Relaxed structures from a DFT study of Y at the Σ3 (112)[1-10] symmetric tilt grain boundary in bcc Mo

They can include metastable forms and reference structures, such as a clean host or a free molecule. Learned potentials proposed many of the starting structures, and made any amorphous part.

A periodic cell (119 Mo and 1 Y atoms), relaxed in r2SCAN with the first 18 atoms held:
120
Lattice="8.9117 0 0 4.4559 8.186 0 0 0 25.8702" pbc="T T T"
Mo 2.228 0.467 0
Mo 6.684 0.467 0
Mo 2.228 3.196 0
Mo 6.684 3.196 0
Mo 6.684 5.924 0
Mo 11.14 5.924 0
Mo 4.456 2.271 1.358
Mo 8.912 2.271 1.358
Mo 4.456 5 1.358
Mo 8.912 5 1.358
Mo 4.456 7.728 1.358
Mo 8.912 7.728 1.358
Mo 4.456 2.271 24.513
Mo 8.912 2.271 24.513
Mo 4.456 5 24.513
Mo 8.912 5 24.513
Mo 4.456 7.728 24.513
Mo 8.912 7.728 24.513
Mo 2.228 1.373 2.606
Mo 6.684 1.373 2.606
Mo 6.683 4.1 2.603
Mo 11.138 4.1 2.603
Mo 6.683 6.831 2.603
Mo 11.139 6.831 2.603
Mo 4.454 0.449 3.887
Mo 8.91 0.446 3.892
Mo 4.454 3.177 3.889
Mo 8.909 3.18 3.887
Mo 4.453 5.903 3.887
Mo 8.909 5.904 3.889
Mo 2.223 2.272 5.163
Mo 6.681 2.272 5.163
Mo 6.676 5.008 5.164
Mo 11.14 5.008 5.164
Mo 6.68 7.73 5.169
Mo 11.136 7.73 5.169
Mo 8.908 1.374 6.441
Mo 8.908 6.825 6.447
Mo 4.452 1.366 6.455
Mo 4.452 4.092 6.461
Mo 8.908 4.094 6.451
Mo 4.452 6.833 6.466
Mo 2.232 0.462 7.737
Mo 6.673 0.463 7.737
Mo 2.217 3.2 7.727
Mo 6.687 3.2 7.727
Mo 6.686 5.911 7.737
Mo 11.129 5.911 7.738
Mo 4.45 2.279 9.031
Mo 8.906 2.288 9.017
Mo 4.45 5.005 9.021
Mo 8.906 5.026 9.004
Mo 4.449 7.718 8.973
Mo 8.906 7.726 9.015
Mo 2.28 1.391 10.277
Mo 6.615 1.391 10.277
Mo 6.676 4.087 10.302
Mo 11.132 4.087 10.302
Mo 6.676 6.808 10.312
Mo 11.13 6.808 10.313
Mo 8.901 5.921 11.542
Mo 4.446 0.48 11.572
Mo 4.446 3.225 11.574
Mo 8.901 3.338 11.562
Mo 4.447 5.838 11.567
Y 8.903 0.528 11.683
Mo 2.261 2.273 12.977
Mo 6.628 2.273 12.976
Mo 6.672 4.984 12.961
Mo 11.127 4.984 12.961
Mo 6.801 7.679 12.996
Mo 11 7.679 12.995
Mo 4.445 0.433 14.331
Mo 8.901 3.134 14.293
Mo 4.444 3.167 14.297
Mo 4.444 5.924 14.292
Mo 8.901 5.864 14.313
Mo 8.901 0.42 14.443
Mo 2.232 1.344 15.582
Mo 6.66 1.344 15.581
Mo 2.22 4.07 15.571
Mo 6.673 4.069 15.57
Mo 6.688 6.779 15.58
Mo 11.117 6.78 15.579
Mo 4.449 4.991 16.849
Mo 4.449 7.723 16.85
Mo 4.449 2.264 16.851
Mo 8.905 2.277 16.865
Mo 8.905 4.98 16.855
Mo 8.905 7.71 16.861
Mo 2.224 0.444 18.137
Mo 6.677 0.444 18.137
Mo 2.224 3.171 18.135
Mo 6.677 3.171 18.134
Mo 6.674 5.901 18.132
Mo 11.139 5.901 18.133
Mo 8.907 1.349 19.419
Mo 4.451 1.352 19.421
Mo 4.451 4.08 19.418
Mo 8.906 4.084 19.421
Mo 4.451 6.806 19.428
Mo 8.907 6.806 19.419
Mo 2.224 2.262 20.706
Mo 6.678 2.262 20.706
Mo 6.681 4.989 20.709
Mo 11.134 4.989 20.709
Mo 6.68 7.719 20.709
Mo 11.134 7.718 20.71
Mo 4.452 0.44 21.982
Mo 8.908 0.443 21.985
Mo 4.453 3.169 21.983
Mo 8.908 3.167 21.982
Mo 4.452 5.898 21.98
Mo 8.908 5.898 21.983
Mo 2.227 1.368 23.267
Mo 6.683 1.368 23.267
Mo 6.683 4.097 23.265
Mo 11.139 4.097 23.265
Mo 6.682 6.826 23.265
Mo 11.139 6.825 23.266

A periodic cell (119 Mo and 1 Y atoms), relaxed in r2SCAN with the first 18 atoms held:
120
Lattice="8.9117 0 0 4.4559 8.186 0 0 0 25.8702" pbc="T T T"
Mo 2.228 0.467 0
Mo 6.684 0.467 0
Mo 2.228 3.196 0
Mo 6.684 3.196 0
Mo 6.684 5.924 0
Mo 11.14 5.924 0
Mo 4.456 2.271 1.358
Mo 8.912 2.271 1.358
Mo 4.456 5 1.358
Mo 8.912 5 1.358
Mo 4.456 7.728 1.358
Mo 8.912 7.728 1.358
Mo 4.456 2.271 24.513
Mo 8.912 2.271 24.513
Mo 4.456 5 24.513
Mo 8.912 5 24.513
Mo 4.456 7.728 24.513
Mo 8.912 7.728 24.513
Mo 2.227 1.37 2.604
Mo 6.683 1.37 2.605
Mo 6.682 4.099 2.604
Mo 11.139 4.098 2.604
Mo 6.683 6.828 2.605
Mo 11.139 6.828 2.604
Mo 4.454 0.446 3.887
Mo 8.908 0.446 3.886
Mo 4.454 3.172 3.887
Mo 8.91 3.173 3.887
Mo 4.453 5.9 3.886
Mo 8.909 5.9 3.885
Mo 2.224 2.263 5.165
Mo 6.679 2.268 5.164
Mo 6.68 4.994 5.164
Mo 11.135 4.998 5.162
Mo 6.68 7.72 5.162
Mo 11.135 7.724 5.165
Mo 4.451 4.088 6.449
Mo 8.908 4.089 6.448
Mo 4.457 6.824 6.447
Mo 8.902 6.824 6.447
Mo 4.451 1.361 6.452
Mo 8.909 1.361 6.452
Mo 6.68 0.451 7.734
Mo 2.224 3.188 7.726
Mo 6.679 3.18 7.741
Mo 6.679 5.906 7.747
Mo 11.136 5.91 7.732
Mo 2.224 0.458 7.751
Mo 4.459 2.277 9.014
Mo 8.896 2.277 9.014
Mo 4.442 5.014 8.999
Mo 8.913 5.013 8.998
Mo 4.441 7.726 9.017
Mo 8.915 7.725 9.017
Mo 2.219 1.33 10.242
Mo 6.676 1.331 10.303
Mo 6.675 4.071 10.317
Mo 11.131 4.086 10.281
Mo 6.676 6.79 10.308
Mo 11.131 6.807 10.291
Mo 4.511 3.215 11.526
Mo 8.835 3.216 11.526
Mo 4.46 0.426 11.556
Mo 8.888 0.426 11.556
Mo 4.437 5.91 11.56
Mo 8.91 5.909 11.561
Y 2.217 2.228 12.936
Mo 6.672 2.243 12.937
Mo 6.672 4.987 12.938
Mo 11.128 5.1 12.937
Mo 6.672 7.577 12.938
Mo 11.128 7.72 12.938
Mo 4.458 0.42 14.315
Mo 8.887 0.421 14.316
Mo 4.51 3.21 14.346
Mo 8.835 3.209 14.345
Mo 4.436 5.903 14.311
Mo 8.909 5.904 14.31
Mo 2.218 1.327 15.631
Mo 6.674 1.327 15.57
Mo 6.674 4.067 15.555
Mo 11.13 4.083 15.591
Mo 6.674 6.786 15.565
Mo 11.131 6.804 15.582
Mo 4.458 2.273 16.859
Mo 8.895 2.273 16.858
Mo 4.441 5.01 16.874
Mo 8.913 5.009 16.874
Mo 4.44 7.722 16.856
Mo 8.914 7.722 16.855
Mo 6.678 0.447 18.138
Mo 2.223 0.454 18.121
Mo 2.223 3.184 18.146
Mo 6.678 3.176 18.131
Mo 6.678 5.902 18.125
Mo 11.134 5.906 18.14
Mo 4.451 1.358 19.419
Mo 8.908 1.358 19.42
Mo 4.451 4.086 19.423
Mo 8.908 4.086 19.423
Mo 4.457 6.821 19.424
Mo 8.902 6.821 19.424
Mo 2.224 2.262 20.706
Mo 6.68 2.267 20.708
Mo 6.68 4.993 20.708
Mo 11.135 4.997 20.71
Mo 6.68 7.719 20.711
Mo 11.136 7.722 20.708
Mo 4.454 0.444 21.984
Mo 8.908 0.444 21.985
Mo 4.453 3.171 21.983
Mo 8.909 3.171 21.984
Mo 4.453 5.898 21.985
Mo 8.908 5.899 21.986
Mo 2.227 1.369 23.267
Mo 6.683 1.368 23.266
Mo 6.683 4.097 23.267
Mo 11.139 4.097 23.267
Mo 6.683 6.827 23.265
Mo 11.139 6.827 23.267

A periodic cell (119 Mo and 1 Y atoms), relaxed in r2SCAN with the first 18 atoms held:
120
Lattice="8.9117 0 0 4.4559 8.186 0 0 0 25.8702" pbc="T T T"
Mo 2.228 0.467 0
Mo 6.684 0.467 0
Mo 2.228 3.196 0
Mo 6.684 3.196 0
Mo 6.684 5.924 0
Mo 11.14 5.924 0
Mo 4.456 2.271 1.358
Mo 8.912 2.271 1.358
Mo 4.456 5 1.358
Mo 8.912 5 1.358
Mo 4.456 7.728 1.358
Mo 8.912 7.728 1.358
Mo 4.456 2.271 24.513
Mo 8.912 2.271 24.513
Mo 4.456 5 24.513
Mo 8.912 5 24.513
Mo 4.456 7.728 24.513
Mo 8.912 7.728 24.513
Mo 2.227 1.365 2.608
Mo 6.684 1.369 2.605
Mo 6.684 4.096 2.605
Mo 11.139 4.099 2.604
Mo 6.683 6.822 2.603
Mo 11.139 6.825 2.607
Mo 4.453 0.441 3.892
Mo 8.911 0.441 3.892
Mo 4.453 3.169 3.887
Mo 8.91 3.17 3.887
Mo 4.458 5.903 3.888
Mo 8.905 5.902 3.887
Mo 2.224 2.267 5.153
Mo 6.68 2.258 5.172
Mo 6.68 4.985 5.177
Mo 11.136 4.989 5.162
Mo 6.68 7.723 5.181
Mo 11.136 7.717 5.165
Mo 4.446 4.088 6.443
Mo 8.914 4.088 6.444
Mo 4.462 1.354 6.453
Mo 8.898 1.355 6.454
Mo 4.444 6.801 6.452
Mo 8.917 6.801 6.451
Mo 2.224 0.421 7.676
Mo 6.68 0.421 7.742
Mo 2.224 3.182 7.731
Mo 6.68 5.889 7.747
Mo 11.136 5.902 7.735
Mo 6.68 3.169 7.759
Mo 4.519 2.288 8.999
Mo 8.837 2.288 8.999
Mo 4.449 4.99 9.024
Mo 8.907 4.99 9.025
Mo 4.43 7.7 9.025
Mo 8.924 7.7 9.025
Mo 6.675 1.342 10.326
Mo 6.676 4.089 10.338
Mo 11.132 4.136 10.316
Mo 6.676 6.714 10.326
Mo 11.131 6.769 10.313
Y 2.219 1.327 10.352
Mo 4.524 0.41 11.634
Mo 8.822 0.409 11.634
Mo 4.469 3.201 11.599
Mo 8.88 3.201 11.6
Mo 4.448 5.9 11.595
Mo 8.899 5.901 11.595
Mo 11.128 7.719 12.93
Mo 2.216 2.296 13.035
Mo 6.672 2.279 12.971
Mo 6.671 4.99 12.975
Mo 11.127 4.99 12.957
Mo 6.671 7.702 12.994
Mo 4.441 0.468 14.335
Mo 8.904 0.47 14.336
Mo 4.449 3.195 14.326
Mo 8.896 3.196 14.327
Mo 4.438 5.919 14.314
Mo 8.906 5.919 14.314
Mo 2.219 1.366 15.59
Mo 6.674 1.358 15.566
Mo 6.674 4.092 15.57
Mo 11.13 4.097 15.578
Mo 6.674 6.823 15.564
Mo 11.13 6.822 15.567
Mo 4.45 2.292 16.858
Mo 8.904 2.292 16.859
Mo 4.449 5.02 16.855
Mo 8.904 5.02 16.855
Mo 4.449 7.745 16.853
Mo 8.905 7.745 16.853
Mo 2.222 0.463 18.13
Mo 6.678 0.462 18.13
Mo 2.222 3.194 18.135
Mo 6.678 3.191 18.131
Mo 6.678 5.921 18.131
Mo 11.134 5.921 18.133
Mo 4.451 1.369 19.42
Mo 8.906 1.368 19.421
Mo 4.451 4.1 19.42
Mo 8.906 4.1 19.42
Mo 4.45 6.827 19.42
Mo 8.907 6.827 19.419
Mo 2.223 2.275 20.706
Mo 6.679 2.275 20.706
Mo 6.679 5.004 20.706
Mo 11.135 5.004 20.707
Mo 6.679 7.732 20.707
Mo 11.135 7.732 20.706
Mo 4.452 0.45 21.982
Mo 8.909 0.45 21.982
Mo 4.452 3.178 21.982
Mo 8.908 3.178 21.982
Mo 4.453 5.907 21.981
Mo 8.908 5.907 21.982
Mo 2.227 1.373 23.266
Mo 6.682 1.373 23.265
Mo 6.683 4.101 23.265
Mo 11.139 4.102 23.265
Mo 6.683 6.83 23.265
Mo 11.139 6.83 23.265

A slab (119 Mo and 1 Y atoms), relaxed in r2SCAN with the first 18 atoms held:
120
Lattice="8.9117 0 0 4.4559 8.186 0 0 0 37.14" pbc="T T F"
Mo 4.454 2.361 16.59
Mo 8.91 2.361 16.59
Mo 4.454 5.09 16.59
Mo 8.91 5.09 16.59
Mo 4.454 7.818 16.59
Mo 8.91 7.818 16.59
Mo 2.226 0.507 17.919
Mo 6.682 0.507 17.919
Mo 2.226 3.236 17.919
Mo 6.682 3.236 17.919
Mo 6.682 5.965 17.919
Mo 11.138 5.965 17.919
Mo 4.454 2.205 19.281
Mo 8.91 2.205 19.281
Mo 4.454 4.934 19.281
Mo 8.91 4.934 19.281
Mo 4.454 7.663 19.281
Mo 8.91 7.663 19.281
Mo 4.453 0.483 6.511
Mo 8.908 0.483 6.511
Mo 4.452 3.211 6.511
Mo 8.909 3.211 6.511
Mo 4.453 5.94 6.511
Mo 8.908 5.94 6.511
Mo 2.225 1.407 7.586
Mo 6.68 1.407 7.586
Mo 6.681 4.136 7.586
Mo 11.136 4.136 7.586
Mo 6.681 6.864 7.586
Mo 11.136 6.864 7.586
Mo 4.454 2.392 8.879
Mo 8.91 2.392 8.879
Mo 4.454 5.121 8.879
Mo 8.91 5.121 8.879
Mo 4.454 7.849 8.879
Mo 8.91 7.849 8.879
Mo 2.227 0.547 10.158
Mo 6.683 0.547 10.158
Mo 2.227 3.275 10.158
Mo 6.682 3.276 10.158
Mo 6.683 6.004 10.158
Mo 11.138 6.004 10.158
Mo 4.455 1.45 11.486
Mo 8.911 1.45 11.486
Mo 4.455 4.179 11.486
Mo 8.91 4.179 11.486
Mo 4.455 6.908 11.486
Mo 8.911 6.908 11.486
Mo 2.226 2.341 12.752
Mo 6.682 2.341 12.752
Mo 6.682 5.07 12.752
Mo 11.138 5.07 12.752
Mo 6.682 7.798 12.752
Mo 11.138 7.799 12.752
Mo 4.455 0.536 14.034
Mo 8.91 0.536 14.034
Mo 4.455 3.264 14.034
Mo 8.91 3.265 14.034
Mo 4.455 5.993 14.035
Mo 8.911 5.993 14.035
Mo 2.227 1.451 15.311
Mo 6.683 1.451 15.311
Mo 6.682 4.18 15.311
Mo 11.138 4.18 15.311
Mo 6.683 6.909 15.311
Mo 11.138 6.908 15.311
Mo 2.226 1.325 20.532
Mo 6.682 1.324 20.534
Mo 2.226 4.052 20.534
Mo 6.682 4.054 20.531
Mo 6.682 6.784 20.536
Mo 11.138 6.782 20.533
Mo 4.455 0.399 21.827
Mo 8.91 0.399 21.827
Mo 4.454 3.125 21.831
Mo 8.911 3.125 21.831
Mo 4.453 5.853 21.828
Mo 8.91 5.853 21.828
Mo 2.226 2.22 23.109
Mo 6.683 2.228 23.1
Mo 6.683 4.954 23.102
Mo 11.139 4.956 23.104
Mo 6.683 7.679 23.099
Mo 11.138 7.681 23.106
Mo 4.451 1.305 24.401
Mo 8.915 1.305 24.401
Mo 4.451 4.031 24.394
Mo 8.915 4.032 24.395
Mo 4.46 6.77 24.393
Mo 8.907 6.769 24.392
Mo 6.683 0.408 25.65
Mo 2.228 0.413 25.692
Mo 2.227 3.139 25.666
Mo 6.683 3.13 25.66
Mo 6.683 5.861 25.662
Mo 11.139 5.855 25.672
Mo 4.451 2.231 26.978
Mo 8.914 2.231 26.978
Mo 4.439 4.964 26.968
Mo 8.926 4.964 26.968
Mo 4.45 7.684 26.981
Mo 8.915 7.685 26.981
Mo 6.683 4.069 28.246
Mo 11.139 6.829 28.247
Mo 2.226 1.338 28.268
Mo 6.683 1.335 28.251
Mo 2.227 4.035 28.327
Mo 6.683 6.773 28.257
Mo 4.407 0.383 29.55
Mo 8.958 0.383 29.55
Mo 4.51 3.133 29.517
Mo 8.854 3.134 29.518
Mo 4.424 5.842 29.538
Mo 8.941 5.844 29.538
Mo 6.682 2.145 30.634
Mo 6.682 4.871 30.627
Mo 11.138 5.046 30.633
Mo 6.682 7.467 30.631
Mo 11.14 7.7 30.627
Y 2.226 2.125 31.275

A slab (120 Mo and 1 Y atoms), relaxed in r2SCAN with the first 18 atoms held:
121
Lattice="8.9117 0 0 4.4559 8.186 0 0 0 37.14" pbc="T T F"
Mo 4.454 2.361 16.59
Mo 8.91 2.361 16.59
Mo 4.454 5.09 16.59
Mo 8.91 5.09 16.59
Mo 4.454 7.818 16.59
Mo 8.91 7.818 16.59
Mo 2.226 0.507 17.919
Mo 6.682 0.507 17.919
Mo 2.226 3.236 17.919
Mo 6.682 3.236 17.919
Mo 6.682 5.965 17.919
Mo 11.138 5.965 17.919
Mo 4.454 2.205 19.281
Mo 8.91 2.205 19.281
Mo 4.454 4.934 19.281
Mo 8.91 4.934 19.281
Mo 4.454 7.663 19.281
Mo 8.91 7.663 19.281
Mo 4.452 0.483 6.511
Mo 8.908 0.483 6.511
Mo 4.452 3.212 6.511
Mo 8.908 3.212 6.511
Mo 4.452 5.94 6.511
Mo 8.908 5.94 6.511
Mo 2.224 1.408 7.586
Mo 6.68 1.407 7.586
Mo 6.68 4.136 7.586
Mo 11.136 4.136 7.586
Mo 6.68 6.865 7.586
Mo 11.136 6.865 7.586
Mo 4.454 2.393 8.879
Mo 8.91 2.393 8.879
Mo 4.454 5.122 8.879
Mo 8.91 5.122 8.879
Mo 4.454 7.85 8.879
Mo 8.91 7.85 8.879
Mo 2.226 0.547 10.158
Mo 6.682 0.547 10.158
Mo 2.226 3.276 10.158
Mo 6.682 3.276 10.158
Mo 6.682 6.005 10.158
Mo 11.138 6.005 10.158
Mo 4.454 1.451 11.486
Mo 8.91 1.451 11.486
Mo 4.454 4.179 11.486
Mo 8.91 4.179 11.486
Mo 4.454 6.908 11.486
Mo 8.91 6.908 11.486
Mo 2.226 2.342 12.752
Mo 6.682 2.342 12.752
Mo 6.682 5.07 12.752
Mo 11.138 5.07 12.752
Mo 6.682 7.799 12.752
Mo 11.138 7.799 12.752
Mo 4.454 0.536 14.034
Mo 8.91 0.536 14.034
Mo 4.454 3.265 14.035
Mo 8.91 3.265 14.035
Mo 4.454 5.994 14.034
Mo 8.91 5.994 14.035
Mo 2.226 1.452 15.311
Mo 6.682 1.452 15.311
Mo 6.682 4.18 15.311
Mo 11.138 4.18 15.311
Mo 6.682 6.909 15.311
Mo 11.138 6.909 15.311
Mo 2.226 1.325 20.532
Mo 6.682 1.325 20.532
Mo 2.227 4.055 20.534
Mo 6.681 4.056 20.534
Mo 6.682 6.784 20.532
Mo 11.138 6.784 20.532
Mo 4.454 0.398 21.829
Mo 8.909 0.396 21.828
Mo 4.454 3.125 21.829
Mo 8.91 3.124 21.829
Mo 4.454 5.856 21.829
Mo 8.91 5.856 21.829
Mo 2.225 2.227 23.101
Mo 6.683 2.228 23.101
Mo 6.681 4.955 23.096
Mo 11.138 4.955 23.096
Mo 6.681 7.684 23.102
Mo 11.14 7.685 23.103
Mo 4.454 1.302 24.397
Mo 8.911 1.308 24.399
Mo 4.454 4.034 24.396
Mo 8.91 4.036 24.395
Mo 4.454 6.761 24.397
Mo 8.91 6.765 24.396
Mo 2.226 0.41 25.663
Mo 6.682 0.41 25.663
Mo 2.226 3.139 25.659
Mo 6.683 3.139 25.659
Mo 6.686 5.867 25.669
Mo 11.135 5.867 25.669
Mo 4.454 2.228 26.979
Mo 8.909 2.239 26.979
Mo 4.454 4.96 26.983
Mo 8.909 4.959 26.983
Mo 4.454 7.688 26.984
Mo 8.91 7.679 26.988
Mo 2.231 1.342 28.243
Mo 6.677 1.342 28.244
Mo 2.226 4.083 28.262
Mo 6.681 4.083 28.262
Mo 6.686 6.793 28.256
Mo 11.134 6.793 28.257
Mo 8.909 0.361 29.538
Mo 4.453 3.099 29.544
Mo 4.452 0.338 29.553
Mo 8.908 3.108 29.583
Mo 4.453 5.822 29.554
Mo 8.908 5.821 29.566
Mo 2.27 2.185 30.648
Mo 6.635 2.183 30.648
Mo 6.678 4.902 30.658
Mo 11.139 4.901 30.659
Mo 6.661 7.652 30.656
Mo 11.158 7.651 30.656
Y 8.909 1.483 32.307
